As measured, TiO2 (phase not stated) has a band gap of 3.05 eV (at T above 800 K).
Q: What does HSEsol give for TiO2 [P6_222, No. 180]?
A: The calculated band gap is 4.89 eV.

Q: What does HSE06@PBE give for Sn2GeSiO8 [P2/m, No. 10] (+2.25% (001) biaxial strain)?
A: The calculated band gap is 2.62 eV.

Q: What does B3LYP give for InGaAlAs3 [P3m1, No. 156] (-1.5% (0001) biaxial strain)?
A: The calculated band gap is 1.01 eV.

Q: What does PBEsol0 give for CSiO4 [C2, No. 5]?
A: The calculated band gap is 8.78 eV.

Task: estimate the DFT-r2SCAN result for WMoO6 [P4cc, No. 103] (-1% (100) biaxial strain).
Answer: calculated band gap 1.22 eV

Q: What does HSE06@PBE give for Zn2As3I [C2/c, No. 15] (-0.75% strain applied along the [010] axis)?
A: The calculated band gap is 1.62 eV.

Task: estimate the DFT-HSE06 result for In2CrF4 [I4/mmm, No. 139].
Answer: calculated band gap 0.00 eV

Q: What does PBE0@PBE give for AsTaO4 [Pmn21]?
A: The calculated band gap is 4.07 eV.

Task: estimate the DFT-PBE result for Ca2Ag3Ga3 [Pm, No. 6] (+3% biaxial strain in (010), no Poisson relaxation).
Answer: calculated band gap 0.00 eV

Task: estimate the DFT-r2SCAN result for TiCoCuAl [Pmm2, No. 25].
Answer: calculated band gap 0.00 eV

Task: estimate the DFT-PBEsol result for LaFeO3 [Pm-3m].
Answer: calculated band gap 0.00 eV

Q: What does PBE+D3(BJ) give for Cu4SnN4 [P-43m]?
A: The calculated band gap is 0.00 eV.

Task: estimate the DFT (LDA) result for NaLaTe2 [R-3m].
Answer: calculated band gap 1.16 eV

As measured, unstrained AgCl (NaCl-type, Fm-3m) has a band gap of 3.25 eV (single crystal, indirect, optical absorption).
Q: What does DFT-PBEsol give for rocksalt AgCl (+3% (110) biaxial strain)?
A: The calculated band gap is 0.53 eV.

Q: What does HSE06@PBE give for matlockite-type SrFCl (-2.4% (001) biaxial strain)?
A: The calculated band gap is 7.26 eV.

Experimentally, PdSb (P63/mmc) has a band gap of 0 eV (B8_1, a metal, no gap).
Task: estimate the PW91 result for sudburyite (PdSb) [P63/mmc].
Answer: calculated band gap 0.00 eV